Simulation summary

Formula	Space group	Case	Method	Result
Ga4As3P	P-43m, #215	Ga 2p3/2 photoelectron line	HSE06 hybrid DFT	core-electron binding energy (CEBE) measured from the VB top 1113.69 eV
In4ZnP4S	R3m, #160	Zn 2p photoelectron line, reference: zinc, in space group 194	r2SCAN meta-GGA	core-electron binding energy (CEBE) measured from the VB top 1021.74 eV; binding energy shift ΔEB -0.06 eV; initial-state BE shift -1.16 eV; relaxation contribution to the binding energy shift 1.10 eV
orthorhombic ZnGeN2	Pna2_1, #33	Zn 2p photoelectron line, reference: zinc, in space group 194	r2SCAN meta-GGA	core-electron binding energy (CEBE) measured from the VB top 1020.09 eV; binding energy shift ΔEB -1.71 eV; initial-state BE shift -3.15 eV; relaxation contribution to the binding energy shift 1.45 eV
Ga4AsP3	P-43m, #215	Ga 2p3/2 photoelectron line	HSE06 hybrid DFT	core-electron binding energy (CEBE) measured from the VB top 1113.58 eV
alpha-SrGeO3	-	Ge 3d5/2 photoelectron line	HSE06 hybrid DFT	core-electron binding energy (CEBE) measured from the VB top 28.23 eV
Bi2In4S9 (bismuth indium sulfide)	P2_1/m, #11	In 3d photoelectron line, reference: indium, in space group 139	r2SCAN meta-GGA	core-electron binding energy (CEBE) measured from the VB top 443.58 eV; binding energy shift ΔEB -0.32 eV; initial-state BE shift -1.18 eV; relaxation contribution to the binding energy shift 0.86 eV
YAl3N4 (yttrium aluminum nitride)	Cm, #8	N 1s photoelectron line, reference: TiN, in space group 225	r2SCAN meta-GGA	core-electron binding energy (CEBE) measured from the VB top 394.88 eV; binding energy shift ΔEB -2.29 eV; initial-state BE shift -3.43 eV; relaxation contribution to the binding energy shift 1.14 eV
zircon VLuO4	-	V 2p3/2 photoelectron line	HSE06 hybrid DFT	core-electron binding energy (CEBE) measured from the VB top 513.98 eV
MgGeAs2	I-42d	Ge 3d core level, reference: germanium, in space group 227	r2SCAN meta-GGA	core-electron binding energy (CEBE) measured from the VB top 29.56 eV; binding energy shift ΔEB 0.20 eV; initial-state BE shift 0.09 eV; relaxation contribution to the binding energy shift 0.12 eV
α'-Sr2SiO4	-	Si 2p3/2 photoelectron line	HSE06 hybrid DFT	core-electron binding energy (CEBE) measured from the VB top 97.85 eV
K3TaF8 (potassium tantalum fluoride)	P6_3mc, #186	F 1s photoelectron line	HSE06 hybrid DFT	core-electron binding energy (CEBE) measured from the VB top 681.19 eV
HgCdO2	C2/m	Cd 3d core level, reference: cadmium, in space group 194	r2SCAN meta-GGA	core-electron binding energy (CEBE) measured from the VB top 403.00 eV; binding energy shift ΔEB -2.20 eV; initial-state BE shift -3.89 eV; relaxation contribution to the binding energy shift 1.68 eV